Simulation summary

tetragonal Ca1 Li2 Si1 Te4 (I-42m) | DFT (r2SCAN) | mean atomic volume 29.1 Å³ per atom
ScCoP (Pnma) | DFT (r2SCAN) | rms Fermi velocity 2.18 10⁵ m/s
orthorhombic Cl3 In1 Sn1 (Cmc21) | r²SCAN+rVV10 | volumetric mass density 3.89 g/cc | formation energy with respect to competing phases 63 meV per atom | cohesive energy 3.12 eV per atom
cubic Cu1 Se4 Zr2 (Fd-3m) | DFT (r2SCAN) | mean atomic volume 23.1 Å³ per atom